Simulation summary

At the r²SCAN+rVV10 level, an isolated S adatom on Ir(111) (remark: not checked against measurements) shows an adatom adsorption energy, E_ads = E(slab+atom) − E(slab) − E(atom) of -5.569 eV.
According to DFT (PBEsol), a single Co adatom on Ta(110) with Sb in a quarter of its top layer (remark: the same calculation in r2SCAN+rVV10 missed its lab check on metal adatoms; the adatom is metastable, as it's lower once it enters or rearranges the surface; the adatom is partly embedded, or the surface buckles under it; functionals disagree on its spin; the added element's arrangement is assumed) has an adatom adsorption energy, E_ads = E(slab+atom) − E(slab) − E(atom) of -5.159 eV.
At the RPBE level, a single S adatom on Al(100) (remark: not checked against measurements) shows an adatom adsorption energy, E_ads = E(slab+atom) − E(slab) − E(atom) of -4.481 eV.
According to r²SCAN+rVV10, an isolated Y adatom on Cu(111) (remark: this method missed its lab check on metal adatoms) has an adatom adsorption energy, E_ads = E(slab+atom) − E(slab) − E(atom) of -4.307 eV.
According to r²SCAN+rVV10, an isolated Au adatom on strained Ru(0001) (in-plane εxx = εyy = −3%) (remark: this method missed its lab check on metal adatoms) has an adatom adsorption energy, E_ads = E(slab+atom) − E(slab) − E(atom) of -3.652 eV.